First-principles data

transition-state theory on ωB97M-V//r2SCAN+rVV10 run on hydroxylated wurtzite ZnO(0001), with 5.6 bridging OH per nm², reaction O-H* + HfCl4 → O-HfCl3* + HCl at a full inhibitor layer of (dimethylamino)trimethylsilane (bound by SiMe3(NMe2) + H* → SiC3H9* + C2H7N; 2.8 per nm²), less one molecule per cell,, 1.44 nm² cell, gas at 10 Pa (remark: not checked against measurements; from a constrained structure, not a true saddle; the polar slab has an unscreened field; the products lie above the transition state; with estimated vibrations) finished: log10(r_net / s⁻¹) per site at 150 °C, competing reactions neglected = -1.5, log10(r_net / s⁻¹) per site at 250 °C, competing reactions neglected = 1.8, log10(r_net / s⁻¹) per site at 350 °C, competing reactions neglected = 3.7
transition-state theory on optB88-vdW//r2SCAN+rVV10 run on clean (0001) surface of ruthenium, reaction Ru(tmm)(CO)3 → C7H5O3Ru* + H* (by C-H scission; Ru(tmm)(CO)3 = tricarbonyl(trimethylenemethane)ruthenium) at a full inhibitor layer of (3-aminopropyl)triethoxysilane (bound by APTES → SiC9H22NO3* + ½ H2; 1.3 per nm²), 1.57 nm² cell, gas at 10 Pa (remark: not checked against measurements; assumes that the H is carried off; with estimated vibrations) finished: log10(r_net / s⁻¹) per site at 150 °C, competing reactions neglected = 0.1, log10(r_net / s⁻¹) per site at 250 °C, competing reactions neglected = -0.2, log10(r_net / s⁻¹) per site at 350 °C, competing reactions neglected = -0.3
transition-state theory on HSE06-D3(BJ)//r2SCAN+rVV10 run on a-Al₂O₃ (7.2 OH/nm²), reaction [C2H3O2]* + Mo(PhEt)2 → [C2H3O2]Mo(PhEt)* + PhEt (Mo(PhEt)2 = bis(ethylbenzene)molybdenum) at a full inhibitor layer of acetic acid (bound by AcOH + OH* → C2H3O2* + H2O; 5.4 per nm²), 1.11 nm² cell, gas at 10 Pa (remark: not checked against measurements; an unconfirmed saddle; one patch of a glass that a learned potential made; the reference layer relaxed to a lower form; the slab has a lower form; with estimated vibrations) finished: log10(r_net / s⁻¹) per site at 150 °C, competing reactions neglected = -11.7
transition-state theory on optB88-vdW//r2SCAN+rVV10 run on (2×1) oxygen-covered W(110) surface (½ ML in threefold sites), reaction MoO2Cl2 → MoO2Cl* + Cl* at a full inhibitor layer of aniline (bound by aniline → C6H6N* + ½ H2; 3.5 per nm²), less one molecule per cell,, 1.70 nm² cell, gas at 10 Pa (remark: not checked against measurements; an unconfirmed saddle; the product can fall back, so it assumes a further step that takes 1 s; with estimated vibrations) finished: log10(r_net / s⁻¹) per site at 250 °C, competing reactions neglected = -3.8, log10(r_net / s⁻¹) per site at 400 °C, competing reactions neglected = -2.8, log10(r_net / s⁻¹) per site at 550 °C, competing reactions neglected = -2.8
transition-state theory on r2SCAN+rVV10 run on clean (111) surface of copper, reaction Si(NCO)4 → Si(NCO)3* + NCO* at a full inhibitor layer of aniline (bound by aniline → C6H6N* + ½ H2; 5.4 per nm²), less one molecule per cell,, 1.48 nm² cell, gas at 10 Pa (remark: not checked against measurements; a higher saddle may lie on the way; a surface atom is drawn up, over an unknown barrier; an unconfirmed saddle; the product can fall back, so it assumes a further step that takes 1 s; with estimated vibrations) finished: log10(r_net / s⁻¹) per site at 150 °C, competing reactions neglected = -34.4, log10(r_net / s⁻¹) per site at 250 °C, competing reactions neglected = -30.6, log10(r_net / s⁻¹) per site at 350 °C, competing reactions neglected = -27.9
transition-state theory on HSE06-D3(BJ)//r2SCAN+rVV10 run on clean Si₀.₅Ge₀.₅(100)-p(2×2) with buckled dimers, reaction Si3H8 → Si2H5* + SiH3*, 1.22 nm² cell, gas at 10 Pa (remark: r2SCAN+rVV10 missed its lab check on sticking probabilities; a lower path may exist; one random arrangement of the alloy; with estimated vibrations) finished: log10(r_net / s⁻¹) per site at 150 °C, competing reactions neglected = 3.7, log10(r_net / s⁻¹) per site at 250 °C, competing reactions neglected = 2.9, log10(r_net / s⁻¹) per site at 350 °C, competing reactions neglected = 2.2, log10(r_net / s⁻¹) per site at 450 °C, competing reactions neglected = 1.8
transition-state theory on r2SCAN+rVV10 run on wurtzite CoO(0001) with 5.7 bridging OH per nm² (a model of cobalt's native oxide), reaction O-H* + HfCl4 → O-HfCl3* + HCl at a full inhibitor layer of 3-hexyne (bound by hexyne + H* → C6H11*; 2.8 per nm²), less one molecule per cell,, 1.40 nm² cell, gas at 10 Pa (remark: not checked against measurements; from a constrained structure, not a true saddle; the products lie above the transition state; with estimated vibrations) finished: log10(r_net / s⁻¹) per site at 150 °C, competing reactions neglected = 0.0, log10(r_net / s⁻¹) per site at 250 °C, competing reactions neglected = 2.5, log10(r_net / s⁻¹) per site at 350 °C, competing reactions neglected = 3.9
transition-state theory on optB88-vdW//r2SCAN+rVV10 run on hydroxylated hexagonal La2O3(0001), with 10.0 OH per nm², reaction O-H* + Ru(dmbd)(CO)3 → O-Ru(CO)3(dmbd·H)* (Ru(dmbd)(CO)3 = tricarbonyl(2,3-dimethylbutadiene)ruthenium), 1.20 nm² cell, gas at 10 Pa (remark: r2SCAN+rVV10 missed its lab check on sticking probabilities; a lower path may exist; other bonds change too; the product can fall back, so it assumes a further step that takes 1 s; the slab has a lower form; the surface has many forms, and lower ones may exist; with estimated vibrations) finished: log10(r_net / s⁻¹) per site at 150 °C, competing reactions neglected = -19.9, log10(r_net / s⁻¹) per site at 250 °C, competing reactions neglected = -19.3, log10(r_net / s⁻¹) per site at 350 °C, competing reactions neglected = -18.9, log10(r_net / s⁻¹) per site at 450 °C, competing reactions neglected = -18.5
transition-state theory on r2SCAN+rVV10 run on Si(100)-(2×1), with one H on each dimer atom, carrying the product of Ru(dmbd)(CO)3 → Ru(dmbd)(CO)2* + CO, reaction Ru(dmbd)(CO)2* + H2 → Ru(dmbd)(CO)(H2)* + CO, 1.18 nm² cell, gas at 10 Pa (remark: not checked against measurements; other bonds change too) finished: log10(r_net / s⁻¹) per site at 150 °C, competing reactions neglected = -18.5, log10(r_net / s⁻¹) per site at 250 °C, competing reactions neglected = -14.1, log10(r_net / s⁻¹) per site at 350 °C, competing reactions neglected = -11.1, log10(r_net / s⁻¹) per site at 450 °C, competing reactions neglected = -8.9
transition-state theory on HSE06-D3(BJ)//r2SCAN+rVV10 run on methylated amorphous SiO2 (a model of SiOCH), with 2.8 Si-CH3 and 1.4 OH per nm², carrying the product of O-H* + Ru(dmpd)2 → O-Ru(dmpd)* + Hdmpd, reaction Ru(dmpd)* + H2 → RuH(dmpd)* + H* (with that H on an atom that held the fragment), 1.45 nm² cell, gas at 10 Pa (remark: not checked against measurements; one patch of a glass that a learned potential made; the precursor's own reaction is doubtful; the product can fall back, so it assumes a further step that takes 1 s; the slab may have a lower form) finished: log10(r_net / s⁻¹) per site at 150 °C, competing reactions neglected = -15.6, log10(r_net / s⁻¹) per site at 250 °C, competing reactions neglected = -14.6, log10(r_net / s⁻¹) per site at 350 °C, competing reactions neglected = -13.9, log10(r_net / s⁻¹) per site at 450 °C, competing reactions neglected = -13.5
transition-state theory on rev-vdW-DF2//r2SCAN+rVV10 run on NH₂/NH-terminated amorphous Si₃N₄ (4.3 NH₂/nm², 4.3 NH/nm²), reaction N-H* + Mn(iPr-amd)2 → N-Mn(iPr-amd)* + HiPr-amd (Mn(iPr-amd)2 = bis(N,N'-diisopropylacetamidinato)manganese), 2.33 nm² cell, gas at 10 Pa (remark: this method missed its lab check on sticking probabilities; a higher saddle may lie on the way; its edge-sharing tetrahedra may be unusually reactive; one patch of a glass that a learned potential made; the adsorbed molecule has a nearly broken bond; the slab has a lower form) finished: log10(r_net / s⁻¹) per site at 150 °C, competing reactions neglected = 1.2, log10(r_net / s⁻¹) per site at 250 °C, competing reactions neglected = 1.5, log10(r_net / s⁻¹) per site at 350 °C, competing reactions neglected = 1.5, log10(r_net / s⁻¹) per site at 450 °C, competing reactions neglected = 1.2
transition-state theory on HSE06-D3(BJ)//r2SCAN+rVV10 run on a-HfO₂ (6.7 OH/nm²), reaction O-H* + Hf(MeCp)2Me(OMe) → O-Hf(MeCp)2(OMe)* + CH4 (Hf(MeCp)2Me(OMe) = methoxo(methyl)bis(methylcyclopentadienyl)hafnium) at a full inhibitor layer of ethanol (bound by EtOH + OH* → C2H5O* + H2O; 5.9 per nm²), 1.19 nm² cell, gas at 10 Pa (remark: not checked against measurements; a higher saddle may lie on the way; a surface atom is drawn up, over an unknown barrier; an unconfirmed saddle; one patch of a glass that a learned potential made; with estimated vibrations) finished: log10(r_net / s⁻¹) per site at 150 °C, competing reactions neglected = -36.1, log10(r_net / s⁻¹) per site at 250 °C, competing reactions neglected = -30.2, log10(r_net / s⁻¹) per site at 350 °C, competing reactions neglected = -26.1